Simulation summary

We ran HSE06@PBE on ordered In₀.₅Ga₀.₅S₀.₅Se₀.₅ (space group Pmn2₁) (biaxial ε∥ = -1%, (001) plane) and found that its calculated Eg^dir is 2.370 eV.
When C₂Fe₄SeSn (space group P6̄m2) (in the unit cell of V₄SnC₂Se) is calculated with LAK, the N(E) within ~0.2 eV of EF is 0.495 states/eV per atom, the spin polarization near the Fermi level is 3.04 % and the largest atomic spin magnetic moment is 3.179 μ_B.
When intermetallic V₂FePd₅ (space group P4̄m2) is calculated with PBEsol (remark: doubtful), the average volume per atom is 13.7 A^3/atom.
When intermetallic MnFe₃Co₃Pt (space group Pmm2) (biaxial ε∥ = +2.4%, (010) plane) is calculated with r²SCAN, the average volume per atom is 12.7 A^3/atom.